Compound & Symmetry & Case & Theory & Remark & Defect formation energy [eV] \\
\hline
GeSi5 & #146 & neutral germanium-site vacancy (V_{Ge}) (site 1 of 2), 48-atom cell, Si-rich & MACE-MPA-0 (machine-learned potential) & - & 2.72 \\
Sc6NiGa2 & P-62m & neutral Sc vacancy (14-fold site), 27-atom cell, from the pure elements & r²SCAN+rVV10 & - & 2.46 \\
Zr2Co6B & #225 & neutral zirconium-site vacancy (V_{Zr}), 36-atom cell, from the pure elements & DFT-PBEsol & - & 5.40 \\
SrCaPt & F-43m & neutral Sr-on-Ca antisite, 48-atom cell, from the pure elements & mBEEF & doubtful: it includes the strain energy of another functional's geometry & 0.11 \\
Cs2SnHgBr6 & #148 & neutral cesium-site vacancy (V_{Cs}), 30-atom cell, from the pure elements & SOGGA & doubtful: it includes the strain energy of another functional's geometry & 3.65 \\
gallium nitride (GaN) & #136 & neutral interstitial copper atom (Cu_{i}), 32-atom cell, Ga-rich & PBEsol+D3(BJ) & doubtful: it includes the strain energy of another functional's geometry & 4.53 \\
Rh4Cu5 & #139 & neutral interstitial nitrogen atom (N_{i}), 27-atom cell, Rh-rich & MS1 & doubtful: it includes the strain energy of another functional's geometry & 1.63 \\
Ba2InTe4 & #11 & neutral indium-site vacancy (V_{In}), 28-atom cell, from the pure elements & DFT-PBEsol & doubtful: the k-mesh, or the interpolation on it, may be too coarse & 2.67 \\
La2SnI2 & #164 & neutral interstitial argon atom (Ar_{i}), 35-atom cell, from the pure elements & MS1 & doubtful: it includes the strain energy of another functional's geometry & 1.05 \\
Ti5GeSi2 & #69 & neutral interstitial nitrogen atom (N_{i}), 32-atom cell, from the pure elements & r²SCAN+SOC & doubtful: it includes the strain energy of another functional's geometry & -1.27 \\
PtAu8Ag6 & #148 & neutral silver-on-gold antisite (Ag_{Au}) (next to 6 Ag and 7 Au), 30-atom cell, from the pure elements & DFT (LDA) & doubtful: it includes the strain energy of another functional's geometry & 0.04 \\
Pt3Cu2Al3 & P4mm & neutral Cu vacancy (next to 4 Al and 8 Pt), 32-atom cell, from the pure elements & hybrid DFT (HSE06) & doubtful: it includes the strain energy of another functional's geometry & 0.76 \\
Ga8NP7 & R3 & neutral Ga-on-P antisite (site 3 of 3), 32-atom cell, from the pure elements & WC & doubtful: it includes the strain energy of another functional's geometry & 1.03 \\
Y2MnNi4P3 & P-4m2 & neutral Ni vacancy (site 2 of 3), 40-atom cell, from the pure elements & DFT (r2SCAN) & - & 1.03 \\
MnAu5Al & #123 & neutral gold-on-manganese antisite (Au_{Mn}), 28-atom cell, from the pure elements & DFT (r2SCAN) & - & 0.88 \\
ZrSeTe & - & neutral selenium-site vacancy (V_{Se}) in a sheet, 36-atom cell, from the pure elements & hybrid DFT (HSE06) & doubtful: it includes the strain energy of another functional's geometry & 3.23 \\